crystal	case	theory	remark	calculated Eg (counting any defect levels) [eV]
Y+Ta co-substituted HfO2 with the tetragonal P42/nmc structure (cation-site fractions: 6.25% Y, 6.25% Ta)	epitaxially strained to the (001) plane of the polar phase at -2% biaxial strain, in its own lowest-energy orientation, single Hf28Y2Ta2O64 SQS	DFT (PBEsol)	not checked against measurements; the tetragonal cell is distorted, and is tetragonal only on average	3.93
tetragonal (P42/nmc) Hf0.5Zr0.5O2 with Si on 6.25% of the cation sites	clamped to the polar phase's (001) plane at -3% biaxial strain, in its own lowest orientation, one quasi-random Hf15Zr15Si2O64 cell	HSE06 on r²SCAN+rVV10 geometries	not checked against measurements; the tetragonal cell is distorted, and is tetragonal only on average	5.78
ZnO, layered hexagonal, buckling suppressed by constraint, Mg dopant on 33.3% of cation sites	zero stress, one Zn32Mg16O48 special quasirandom structure (SQS)	HSE06 on r²SCAN+rVV10 geometries	this method missed its lab check	3.16
polar orthorhombic (Pca21) Hf0.5Zr0.5O2 with Ge on 6.25% of the cation sites	clamped to the polar phase's (001) plane at +1% biaxial strain, in its own lowest orientation, one quasi-random Hf15Zr15Ge2O64 cell	r2SCAN meta-GGA	not checked against measurements	4.48